First-principles data

GW (G₀W₀@r²SCAN) gives AlGeP in No. 156 a calculated Eg of 1.51 eV.